First-principles data

Within ωB97M-V//ωB97X-D3(BJ), gaseous AsH2(NiPr2) (name: (diisopropylamino)arsine) (remark: not checked against measurements; the ion is at best metastable) is found to have an adiabatic ionization energy of 7.34 eV and an adiabatic electron affinity of -0.63 eV.